{"compound": "bilayer heterojunction with a HfS2 top layer and a polar CuBiP2S6 bottom layer", "system": "√3×√3/1×1 supercell, twist angle 30°, polar layer strained to match, its polarization pointing toward HfS2, which is on its Cu side", "method": "rev-vdW-DF2", "remark": "not checked against measurements", "Ev(HfS2) − Ev(polar layer) [eV]": -0.440, "valence band maximum of HfS2 relative to the vacuum level below the polar layer [eV]": -6.802, "CB offset of HfS2 measured from the polar layer's CB edge [eV]": -1.279, "energy of the HfS2 conduction band bottom minus the vacuum energy under the polar layer [eV]": -5.620}